Task: estimate the DFT (PBEsol) result for Ag2HgGeSe2Te2 (space group Fmm2) (+3% [100] uniaxial strain) (remark: without LO-TO splitting).
Answer: highest Γ-point phonon frequency 231 cm^-1

Q: What does DFT (PBEsol) give for CuGa3As2Te2 (space group P-4m2) (+0.5% biaxial strain in the (110) plane)?
A: The lowest ω_opt(Γ) (< 0 if imaginary) is 48.03 cm^-1.

Q: What does r2SCAN meta-GGA give for Mg3Zn3SnO8 (space group C2/m) (at the lattice parameters of Mg3Zn3GeO8)?
A: The static relative permittivity is 11.9.

Task: estimate the MS-B86bl result for HfZrCTe (space group P-6m2).
Answer: enthalpy of formation -0.95 eV/atom